Compound & System & Theory & Remark & Al-I distance at the transition state (a bond that the reaction forms) [Å] & N-H distance at the transition state (a bond that the reaction forms) [Å] & Iodine–hydrogen separation in the transition state for the bond that breaks [Å] & Nitrogen–aluminum separation in the transition state for the bond that breaks [Å] \\
\hline
NH2/NH3-terminated AlN(0001) (3:1 ratio, all topmost Al sites occupied) & etch step *Al + *NH2 + HI(g) → *Al-I + NH3(g) (HI turning NH2 into NH3), in-plane cell area of 1.00 nm² & r2SCAN+rVV10 & the polar slab has an unscreened field; the saddle covers only a later part of the step; the saddle may be that of another motion & 4.15 & 1.03 & 2.53 & 1.93 \\